Computed values

BaO<sub>4</sub>Sb<sub>2</sub> (#166)
functional: revM06
computed band gap: 4.38 eV

K<sub>2</sub>S<sub>4</sub>SnTh (#10), on the lattice of Rb2ThSnS4
functional: r²SCAN
remark: without LO-TO splitting
maximum zone-center phonon frequency (no LO-TO splitting): 280 cm-1

Mg3V2O8 (Cmce), +1% biaxial strain in the (100) plane
functional: HSE06
computed band gap: 4.94 eV
observed: unstrained Mg3V2O8 (Cmce): optical gap 3.85 eV (fundamental absorption boundary, optical absorption)

Li2AlRhO4 (P2/m)
functional: HSE06
computed band gap: 3.64 eV

CoLaMnP<sub>2</sub> (#119)
functional: r²SCAN
density of states within about 0.2 eV of the Fermi energy: 0.693 states/eV per atom
G<sub>VRH</sub>: 78.65 GPa
Young's modulus (Voigt–Reuss–Hill average): 196.0 GPa
elastic stiffness c11: 288.0 GPa
elastic stiffness c12: 74.79 GPa
elastic stiffness c13: 89.76 GPa

Ga<sub>2</sub>Pd<sub>4</sub>ScZn (#123)
functional: r²SCAN
density of states within about 0.2 eV of the Fermi energy: 0.465 states/eV per atom

BaCl<sub>6</sub>Ir (#166)
functional: r²SCAN
density of states within about 0.2 eV of the Fermi energy: 0.460 states/eV per atom
spin polarization near the Fermi level: -92.64 %
largest atomic spin magnetic moment: 0.523 μB

HKNaSb (#156)
functional: RPA@r2SCAN
enthalpy of formation: -0.35 eV/atom